{"formula": "orthorhombic Al₆CoNi₂Ru₃", "sg": "Amm2, #38", "case": "Ru-site Ag (next to 8 Al, 2 Co, 1 Ni and 3 Ru), 1 in 6", "xc": "WC", "remark": "doubtful: it includes the strain energy of another functional's geometry", "energy of substitution [eV]": 1.25}